Calculated properties

tetragonal barium tungstate, +3.6% shear, axes [110] and [001] by HSE06 → mean nearest-neighbor separation 1.932 angstrom, d_min(W–first shell) 1.775 angstrom, longest W–X distance (X = first-shell neighbor) 1.777 angstrom
monoclinic Bi2 Cl1 In1 Se2 Te2 (space group Cm, #8) by PBEsol → transverse elastic wave velocity in the polycrystal 1.267 km s⁻¹, Θ_D (elastic) 137.8 K
tetragonal B1 In1 Sb2 (space group P-4m2, #115), uniaxially strained by +2% along [100], zero transverse strain by HSE06 → E_strain 3.581 meV per atom, uniaxial tensile stress (negative in compression) 2.197 GPa
tetragonal Ti1 V1 W2 (space group P4/mmm, #123) by HSE12 (remark: without LO-TO splitting) → highest Γ-point phonon frequency 298 cm⁻¹
Be2GeSiAs4 (space group I-4) by LAK → direction-averaged hole mass m_h (harmonic mean) 0.228 m0
hexagonal Ir6 Nb1 W1 (space group P-6m2, #187) by r²SCAN → atomic volume 14.6 Å3/atom
Na2Bi2O2SSe (space group P4mm) by LDA → atomic volume 18.6 Å3/atom
La4SiSeS2 (space group P2/m), on the lattice of Y4SiSeS2 by PBEsol → electronic density of states near the Fermi level (within about 0.2 eV) 0.405 states/eV per atom
monoclinic Ag1 Cu3 In1 (space group Cm, #8), 20 GPa by r²SCAN → electronic density of states near the Fermi level (within about 0.2 eV) 0.257 states/eV per atom
monoclinic Cu2 S1 Se1 Si1 Te1 (space group P21, #4) by PBEsol → lowest zone-center optical phonon frequency (negative if imaginary) 50.04 cm⁻¹
Mg4RhPd (space group P4/mmm) by PBEsol → atomic volume 17.2 Å3/atom
triclinic Au4 Br1 Cl3 Se4 (space group P1, #1) by LDA → m_e* 0.29 m0
orthorhombic Ag1 Ba2 La2 Na1 S6 (space group Amm2, #38) by r²SCAN → atomic volume 27.0 Å3/atom
orthorhombic Cd3 F8 Mg1 (space group Immm, #71) by r²SCAN → ΔH_f -2.78 eV per atom
tetragonal Mg1 O2 Zn1 (space group I-42d, #122) by r²SCAN (remark: without LO-TO splitting) → highest Γ-point phonon frequency 553 cm⁻¹
tetragonal Ge3 Si1 (space group P-4m2, #115), 4 GPa by HSE06 → calculated smallest direct gap 1.198 eV
ScCo3B2 (space group P6/mmm), +2% uniaxial strain along [11-20] by LDA → electronic density of states near the Fermi level (within about 0.2 eV) 0.485 states/eV per atom, E_strain 4.138 meV per atom, uniaxial tensile stress (negative in compression) 6.408 GPa
orthorhombic Mo4 Ta1 W1 (space group Cmmm, #65), under biaxial strain of -3% in the (010) plane, other dimensions fixed by HSE06 → electronic density of states near the Fermi level (within about 0.2 eV) 0.384 states/eV per atom, E_strain 67.27 meV per atom, avg. in-plane stress (+ = tension) -24.09 GPa
orthorhombic Al2 In2 N1 P3 (space group Pmm2, #25), -1.5% strain applied along the [010] axis by HSE06 → longest P–X distance (X = first-shell neighbor) 2.516 angstrom, average Poisson strain 0.408 %
LaNi5Al2 (space group I4/mmm) by LDA (remark: doubtful: it includes the strain energy of another functional's geometry) → ΔH_f -0.40 eV per atom
monoclinic Hg1 I3 P1 Zn2 (space group Pm, #6), using the Zn2HgAsI3 cell parameters by r²SCAN → mean nearest-neighbor separation 2.511 angstrom, average nearest-neighbor distance at the 4-coordinate P site 2.378 angstrom
rhombohedral Ga1 In1 O3 (space group R3c, #161), -0.75% biaxial strain parallel to (0001) by PBEsol → calculated smallest direct gap 1.831 eV [lab value: unstrained Ga1 In1 O3 (β-Ga2O3 type, C2/m): band gap 3.3 eV (approximate)]
tetragonal Au4 Pt1 (space group I4/m, #87), +1.5% biaxial strain parallel to (100) by LDA (remark: without LO-TO splitting) → highest Γ-point phonon frequency 167 cm⁻¹
tetragonal Ag1 Au3 (space group I4/mmm, #139) by WC → electronic density of states near the Fermi level (within about 0.2 eV) 0.267 states/eV per atom, mean Fermi velocity ⟨v_F⟩ 12.60 10⁵ m/s